First-principles data

Mg₂IrSn (P6₃/mmc, hexagonal) | DFT-r2SCAN | ratio of the second-greatest to the greatest of the three principal plasma energies: 1 | share of sunlight that a flat surface absorbs: 49 % | transmittance of daylight through a film 10 nm thick: 36 % | plasmonic quality −ε1/ε2 at 633 nm: 0.04 | reflectance at 633 nm: 52 % | contrast of the reflectance between polarisations at 633 nm: 16 points
CaHg2Bi (I4/mmm) | DFT-r2SCAN | ratio of the second-greatest to the greatest of the three principal plasma energies: 0.82 | share of sunlight that a flat surface absorbs: 35 % | transmittance of daylight through a film 10 nm thick: 19 % | plasmonic quality −ε1/ε2 at 633 nm: 0.48 | reflectance at 633 nm: 66 % | contrast of the reflectance between polarisations at 633 nm: 21 points
Sc2Ga2S (R-3m) | DFT-r2SCAN | ratio of the second-greatest to the greatest of the three principal plasma energies: 1 | share of sunlight that a flat surface absorbs: 40 % | transmittance of daylight through a film 10 nm thick: 33 % | plasmonic quality −ε1/ε2 at 633 nm: 0.32 | reflectance at 633 nm: 56 % | contrast of the reflectance between polarisations at 633 nm: 17 points
LaAu₂Bi (P6₃/mmc, hexagonal) | DFT-r2SCAN | ratio of the second-greatest to the greatest of the three principal plasma energies: 0.81 | share of sunlight that a flat surface absorbs: 44 % | transmittance of daylight through a film 10 nm thick: 30 % | plasmonic quality −ε1/ε2 at 633 nm: 0.21 | reflectance at 633 nm: 55 % | contrast of the reflectance between polarisations at 633 nm: 20 points
L11 NiCu (R-3m) | DFT-r2SCAN | ratio of the second-greatest to the greatest of the three principal plasma energies: 1 | share of sunlight that a flat surface absorbs: 32 % | transmittance of daylight through a film 200 nm thick: 0.00 % | plasmonic quality −ε1/ε2 at 555 nm: 0.59 | reflectance at 555 nm: 64 % | contrast of the reflectance between polarisations at 555 nm: 4 points
Bi₁₀Se₃ (R3̄m, rhombohedral), wavelength: 633, thickness: 10 | DFT-r2SCAN (remark: only rough, in a semimetal) | ratio of the second-greatest to the greatest of the three principal plasma energies: 1
ScTiAs (I4/mmm, tetragonal) | DFT-r2SCAN | ratio of the second-greatest to the greatest of the three principal plasma energies: 1 | share of sunlight that a flat surface absorbs: 50 % | transmittance of daylight through a film 200 nm thick: 0.00 % | plasmonic quality −ε1/ε2 at 555 nm: 0.00 | reflectance at 555 nm: 46 % | contrast of the reflectance between polarisations at 555 nm: 3 points
V6Fe7 (R-3m) | DFT-r2SCAN | ratio of the second-greatest to the greatest of the three principal plasma energies: 1 | share of sunlight that a flat surface absorbs: 36 % | transmittance of daylight through a film 10 nm thick: 13.9 % | plasmonic quality −ε1/ε2 at 555 nm: 0.11 | reflectance at 555 nm: 61 % | contrast of the reflectance between polarisations at 555 nm: 1 points
β-WB (Cmcm, orthorhombic) | DFT-r2SCAN | ratio of the second-greatest to the greatest of the three principal plasma energies: 0.90 | share of sunlight that a flat surface absorbs: 33 % | transmittance of daylight through a film 10 nm thick: 19 % | plasmonic quality −ε1/ε2 at 633 nm: 0.33 | reflectance at 633 nm: 65 % | contrast of the reflectance between polarisations at 633 nm: 4 points
Ca5Si7 (Cmcm) | DFT-r2SCAN | ratio of the second-greatest to the greatest of the three principal plasma energies: 0.52 | share of sunlight that a flat surface absorbs: 53 % | plasmonic quality −ε1/ε2 at 1064 nm: 0.30 | reflectance at 1064 nm: 64 % | contrast of the reflectance between polarisations at 1064 nm: 11 points
Ca2MgZn (Cmcm) | DFT-r2SCAN | ratio of the second-greatest to the greatest of the three principal plasma energies: 0.88 | share of sunlight that a flat surface absorbs: 25 % | transmittance of daylight through a film 200 nm thick: 0.00 % | plasmonic quality −ε1/ε2 at 555 nm: 1.21 | reflectance at 555 nm: 69 % | contrast of the reflectance between polarisations at 555 nm: 19 points
inverse perovskite Nd₃PbN | DFT-r2SCAN | ratio of the second-greatest to the greatest of the three principal plasma energies: 1 | share of sunlight that a flat surface absorbs: 49 % | transmittance of daylight through a film 10 nm thick: 33 % | plasmonic quality −ε1/ε2 at 633 nm: 0.00 | reflectance at 633 nm: 47 % | contrast of the reflectance between polarisations at 633 nm: 0 points
Ti₂Nb₂C₃ (C2/m, monoclinic) | DFT-r2SCAN | ratio of the second-greatest to the greatest of the three principal plasma energies: 0.79 | share of sunlight that a flat surface absorbs: 46 % | transmittance of daylight through a film 10 nm thick: 26 % | plasmonic quality −ε1/ε2 at 633 nm: 0.00 | reflectance at 633 nm: 51 % | contrast of the reflectance between polarisations at 633 nm: 8 points
BiSb₂Te₃ (P3̄m1, trigonal) | r2SCAN+D4 (remark: only rough, in a semimetal) | ratio of the second-greatest to the greatest of the three principal plasma energies: 1
La₂Sn₃Bi₃ (Pmmm, orthorhombic) | r2SCAN+rVV10 | ratio of the second-greatest to the greatest of the three principal plasma energies: 0.92 | share of sunlight that a flat surface absorbs: 27 % | transmittance of daylight through a film 200 nm thick: 0.00 % | plasmonic quality −ε1/ε2 at 555 nm: 0.59 | reflectance at 555 nm: 67 % | contrast of the reflectance between polarisations at 555 nm: 3 points
Ti₃SnC₂ MAX phase | DFT-r2SCAN | ratio of the second-greatest to the greatest of the three principal plasma energies: 1 | share of sunlight that a flat surface absorbs: 47 % | transmittance of daylight through a film 10 nm thick: 25 % | plasmonic quality −ε1/ε2 at 633 nm: 0.00 | reflectance at 633 nm: 47 % | contrast of the reflectance between polarisations at 633 nm: 0 points
Fe5Sn (Cmmm) | r2SCAN+rVV10 | ratio of the second-greatest to the greatest of the three principal plasma energies: 0.99 | share of sunlight that a flat surface absorbs: 37 % | transmittance of daylight through a film 10 nm thick: 29 % | plasmonic quality −ε1/ε2 at 1550 nm: 0.86 | reflectance at 1550 nm: 81 % | contrast of the reflectance between polarisations at 1550 nm: 4 points
Ti₅VCo₄ (P4/mmm, tetragonal) | DFT-r2SCAN | ratio of the second-greatest to the greatest of the three principal plasma energies: 1 | share of sunlight that a flat surface absorbs: 46 % | transmittance of daylight through a film 10 nm thick: 20 % | plasmonic quality −ε1/ε2 at 633 nm: 0.00 | reflectance at 633 nm: 49 % | contrast of the reflectance between polarisations at 633 nm: 1 points
DyCuSn (P6₃mc, hexagonal) | DFT-r2SCAN | ratio of the second-greatest to the greatest of the three principal plasma energies: 1 | share of sunlight that a flat surface absorbs: 50 % | transmittance of daylight through a film 10 nm thick: 17 % | plasmonic quality −ε1/ε2 at 250 nm: 0.39 | reflectance at 250 nm: 52 % | contrast of the reflectance between polarisations at 250 nm: 6 points
Sn5SbTe4 (R-3m) | r2SCAN+rVV10 | ratio of the second-greatest to the greatest of the three principal plasma energies: 0.96 | share of sunlight that a flat surface absorbs: 30 % | transmittance of daylight through a film 200 nm thick: 0.00 % | plasmonic quality −ε1/ε2 at 555 nm: 0.61 | reflectance at 555 nm: 71 % | contrast of the reflectance between polarisations at 555 nm: 1 points
MoNi₈ (I4/mmm, tetragonal) | DFT-r2SCAN | ratio of the second-greatest to the greatest of the three principal plasma energies: 0.89 | share of sunlight that a flat surface absorbs: 29 % | transmittance of daylight through a film 10 nm thick: 12 % | plasmonic quality −ε1/ε2 at 633 nm: 0.47 | reflectance at 633 nm: 72 % | contrast of the reflectance between polarisations at 633 nm: 2 points
NdRh₂Al₁₀ (Cmcm, orthorhombic) | DFT-r2SCAN | ratio of the second-greatest to the greatest of the three principal plasma energies: 0.89 | share of sunlight that a flat surface absorbs: 39 % | transmittance of daylight through a film 10 nm thick: 14 % | plasmonic quality −ε1/ε2 at 532 nm: 0.11 | reflectance at 532 nm: 60 % | contrast of the reflectance between polarisations at 532 nm: 4 points
TlSn₂Se₃ (P3̄m1, trigonal) | r2SCAN+rVV10 | ratio of the second-greatest to the greatest of the three principal plasma energies: 0.92 | share of sunlight that a flat surface absorbs: 55 % | transmittance of daylight through a film 10 nm thick: 20 % | plasmonic quality −ε1/ε2 at 633 nm: 0.00 | reflectance at 633 nm: 46 % | contrast of the reflectance between polarisations at 633 nm: 0 points
Sr₂Zn₅Si₃ (P4mm, tetragonal) | DFT-r2SCAN | ratio of the second-greatest to the greatest of the three principal plasma energies: 1 | share of sunlight that a flat surface absorbs: 48 % | transmittance of daylight through a film 200 nm thick: 0.00 % | plasmonic quality −ε1/ε2 at 555 nm: 0.00 | reflectance at 555 nm: 47 % | contrast of the reflectance between polarisations at 555 nm: 9 points